DFT results

With r²SCAN+rVV10, we obtain for Mg3CdO4 (space group Cmmm) a cell volume per atom of 10 Å³/atom.

Calculations on C10H6S2 (space group P-1) with DFT-LDA yield a calculated energy gap of 2.4 eV.

With r²SCAN, we obtain for Cs2LiYI6 (space group Fm-3m) (+2% uniaxial deformation along [110], cell otherwise fixed) (remark: doubtful) a hole effective mass (harmonic mean over directions) of 0.959 m₀.

With GGA-PBEsol, we obtain for MgLa2O4 (space group Cmce) (in the unit cell of MgIn2O4) an average electron effective mass of 0.81 m₀.

Calculations on alpha-UO3 (space group P-3m1) with HSE yield an E_form of -3.1 eV/atom. When UO3 (γ) is measured, the formation enthalpy is -292.4 kcal/mol (298 K, solution calorimetry).

With r²SCAN, we obtain for Mg3WNi12 (space group P4/mmm) a total magnetic moment per atom of 0.2 Bohr magnetons per atom.

Calculations on Ga8P7As (space group Fmm2) with MACE-MPA-0+D3(BJ) (machine-learned potential) yield an E_form of -0.4 eV/atom.

Calculations on CrPd2 (space group Fmmm) with SevenNet-0 (machine-learned potential) yield a cell volume per atom of 14 Å³/atom.